Computed values

With r2SCAN on HSE06 geometries, we obtain for a native oxygen interstitial adjacent to tungsten at the hafnium position (O_i–W_Hf) in hafnium zirconate (Pc, monoclinic) (polar orthorhombic phase, Hf and Zr in alternate (001) planes, charge +1, spin 1/2, about C1 symmetry, nucleus: O with 1 W at 2.04 Å, 2 Zr at 2.15 to 2.34 Å and 1 Hf at 2.49 Å, 2.57 Å from the atom with the most spin) (remark: this charge is never the stable one; in a test radical the isotropic part was over 25% off the all-electron value) an isotropic ¹⁷O hyperfine coupling a of -3.82 MHz and an axial ¹⁷O hyperfine coupling b (A∥ = a + 2b) of -3.26 MHz.